According to DFT-r2SCAN, interstitial O at the Lomer edge dislocation in C [Fd-3m] (Burgers vector 1/2⟨110⟩, line along ⟨110⟩, glide plane (001), core structure: 5/7 ring, one defect per 10.1 Å of line) (remark: the crystal between the cell's cores is strongly sheared) has a shortest bond length of O at the dislocation core in the 0 charge state of 1.33 Å, a net atomic charge of O at the dislocation core from Löwdin population analysis, charge state 0 of -0.33 e, a distance of the lowest-energy site from the dislocation core centre, charge state 0 of 0.8 Å and a percentage excess in Voronoi volume, in the pristine core, at its preferred site in charge state 0 of 14.1 %.

According to DFT-r2SCAN, P-site O at the 90° In-core Shockley partial in cubic InP (indium phosphide) [F$\bar{4}$3m] (Burgers vector 1/6⟨112⟩, line along ⟨110⟩, glide plane (111), core structure: glide set, with the double-period reconstruction, one defect per 16.7 Å of line) has a shortest bond length of O at the dislocation core in the +1 charge state of 2.25 Å, a net atomic charge of O at the dislocation core from Löwdin population analysis, charge state +1 of -0.72 e, a distance of the lowest-energy site from the dislocation core centre, charge state +1 of 5.3 Å and a percentage excess in Voronoi volume, in the pristine core, at its preferred site in charge state +1 of -1.9 %.